PBE predicts that the (100) surface of SiGe (Pmma) (5.9 Å film, hydrogen-capped) has an ionization potential of 4.76 eV.
revPBE predicts that an In2NAs(11-20) slab (P3m1, no. 156) (5.8 Å film) has an ionization potential of 4.70 eV.
HSE06 gives a freestanding sheet of Sn2AsBr (Pmn2_1, no. 31) (1 layer) an ionization potential of 5.43 eV.
PBE predicts that an ordered In0.2Ga0.8As(1 0 0) slab (Imm2, no. 44) (4.1 Å film) has an ionization potential of 5.20 eV.